Calculated properties

crystal	symmetry	case	method	remark	result
CoTiSi	P-62m	gold atom occupying a silicon lattice site (next to 6 Co and 3 Ti), dopant: Au, 16.7%	PBEsol	doubtful: the average over energy may be far from the value at the Fermi level itself, and can even change the other way	mean density of states in a window of roughly ±0.4 eV centred on EF 0.766 states/eV per atom
Al5W	P6_322	rhenium atom occupying an aluminum lattice site (site 2 of 3), dopant: Re, 10%	LDA	-	mean density of states in a window of roughly ±0.4 eV centred on EF 0.371 states/eV per atom
AuHf4S8	F-43m	-	HSE06	-	mean density of states in a window of roughly ±0.4 eV centred on EF 0.250 states/eV per atom
Hf5S3Se5Te2	P3m1	neutral sulfur-on-selenium antisite (site 5 of 5), 45 atoms/cell	HSE06+D3(BJ)	-	mean density of states in a window of roughly ±0.4 eV centred on EF 0.149 states/eV per atom
Sc4SbS2	P2_1/m	chlorine atom occupying a sulfur lattice site, on 1 of 8 sublattice sites	r2SCAN	-	mean density of states in a window of roughly ±0.4 eV centred on EF 0.556 states/eV per atom
Ni5Ta	F-43m	copper atom occupying a nickel lattice site (16-fold site), on 1 of 20 sublattice sites	vdW-DF-cx	-	mean density of states in a window of roughly ±0.4 eV centred on EF 0.802 states/eV per atom
Pd4LaCa3	P4/mmm	barium atom occupying a lanthanum lattice site, on 1 of 4 sublattice sites	HSE06	doubtful	mean density of states in a window of roughly ±0.4 eV centred on EF 0.287 states/eV per atom
Al4RhSrSi2	P4/mmm	gallium atom occupying an aluminum lattice site, on 1 of 16 sublattice sites	r2SCAN	-	mean density of states in a window of roughly ±0.4 eV centred on EF 0.225 states/eV per atom
CrFe8Ga3	P1	far pair	r2SCAN	doubtful	mean density of states in a window of roughly ±0.4 eV centred on EF 0.607 states/eV per atom; spin polarization P close to the Fermi level -25.21 %; total magnetization of the cell 32.06 μB; maximum local spin moment 2.878 μB
L12 Pt3V	-	sodium atom occupying a platinum lattice site, on 1 of 24 sublattice sites	PBEsol	-	mean density of states in a window of roughly ±0.4 eV centred on EF 0.972 states/eV per atom; spin polarization P close to the Fermi level 70.16 %; total magnetization of the cell 10.62 μB; maximum local spin moment 1.501 μB
Ir5CoNb2	I4/mmm	-	r2SCAN+rVV10	-	mean density of states in a window of roughly ±0.4 eV centred on EF 0.466 states/eV per atom; energy of mixing ΔE_mix (reference states: NbIr3 and NbCo3, both in space group Pm-3m) 11.95 meV atom⁻¹
MoNbSiGe3	Amm2	-	PBEsol	-	mean density of states in a window of roughly ±0.4 eV centred on EF 0.319 states/eV per atom
Ti2VMoC4	R3m	W substituting for V, 1 in 4	PBEsol	-	mean density of states in a window of roughly ±0.4 eV centred on EF 0.360 states/eV per atom
LiFePb2O6	R3	-	HSE06	doubtful: the cells may be in different spin or electronic states, so their differences needn't come from the stated change	mean density of states in a window of roughly ±0.4 eV centred on EF 0.001 states/eV per atom; maximum local spin moment 4.108 μB
Re3SnS4Te4	R3m	Se substituting for S (next to 3 Re), 1 in 16	vdW-DF2	-	mean density of states in a window of roughly ±0.4 eV centred on EF 0.427 states/eV per atom
CuPd3Se6	R3	chlorine atom occupying a selenium lattice site (site 1 of 2), on 1 of 24 sublattice sites	HSE03	-	mean density of states in a window of roughly ±0.4 eV centred on EF 0.359 states/eV per atom
Sn3Pd2	P6_3/mmc	-	vdW-DF-cx	-	mean density of states in a window of roughly ±0.4 eV centred on EF 0.352 states/eV per atom
Al8Fe4Lu	I4/mmm	neutral aluminum-on-iron antisite, 26 atoms/cell	PBEsol	-	mean density of states in a window of roughly ±0.4 eV centred on EF 0.533 states/eV per atom; spin polarization P close to the Fermi level -16.91 %; total magnetization of the cell 7.388 μB; maximum local spin moment 1.389 μB
ZnRh5Mg4	P4/mmm	neutral magnesium vacancy (8-fold site), 40 atoms/cell	r2SCAN	-	mean density of states in a window of roughly ±0.4 eV centred on EF 0.769 states/eV per atom
Al4Ni2PtRu	P4/mmm	-	HSE06	-	mean density of states in a window of roughly ±0.4 eV centred on EF 0.276 states/eV per atom
Bi3Pd4	I4/mmm	neutral palladium vacancy (14-fold site), 35 atoms/cell	r2SCAN	-	mean density of states in a window of roughly ±0.4 eV centred on EF 0.370 states/eV per atom
RuZnSn4	I4/mcm	Cu substituting for Ru, 1 in 4	r2SCAN	doubtful	mean density of states in a window of roughly ±0.4 eV centred on EF 0.390 states/eV per atom
Al2Au4ScMg	R-3m	neutral gold vacancy (next to 4 Al, 6 Au, 3 Mg and 1 Sc), 32 atoms/cell	HISS	-	mean density of states in a window of roughly ±0.4 eV centred on EF 0.319 states/eV per atom
La3CoAl3Sn2	P31m	neutral Sn vacancy, 27-atom cell	r2SCAN	-	mean density of states in a window of roughly ±0.4 eV centred on EF 0.550 states/eV per atom